First-principles data

With r²SCAN on HSE06 geometries, we obtain for the point defect Vac_La in hexagonal La2O3 (P-3m1) (charge 0, spin 1/2, about C1 symmetry, nucleus: La with 7 O at 2.27 to 2.93 Å, 4.74 Å from the atom with the most spin) (remark: a lower, rearranged state exists; the state is in doubt; the isotropic part lacks core polarization) an A_iso(¹³⁹La) of 4.96 MHz and a ¹³⁹La dipolar hyperfine term A_dip (A∥ = A_iso + 2A_dip) of 1.08 MHz.
Calculations on the point defect Au_Si in beta-Si3N4 (charge -1, atom: Au with 4 N at 1.97 to 2.22 Å, part of the defect) with PBEsol ΔSCF on r²SCAN geometries (remark: such values missed their lab check, which had only other elements; the ground state's spin is unsure; the frozen core may make Au's shifts too large; less sure, as charge may have moved towards the hole) yield an Au 4f XPS chemical shift vs. Au on the Si site (q = -3) of 2.37 eV.